First-principles data

Compound, Space group, Case, Method, Result
inverse perovskite Sc3AlC, -, -, LDA, N(E) within ~0.2 eV of EF 0.272 states/eV per atom
monoclinic hafnium zirconium nitride Hf3Zr2N5, "C2/m, No. 12", -2% uniaxial deformation along [100], PBE, mean atomic volume 11.8 Å³/atom